First-principles data

The (0001) surface of Pt7Ag2 in P-31m (20.7 Å film) was studied in GGA-PBEsol, where its density of states within about 0.2 eV of the Fermi level equals 1.160 states/eV per atom.
Within rev-vdW-DF2, a (110) slab of S₂Sc₃Se₂ in C2/m (7.0 Å thick) is found to have a density of states within about 0.2 eV of the Fermi level of 0.374 states/eV per atom.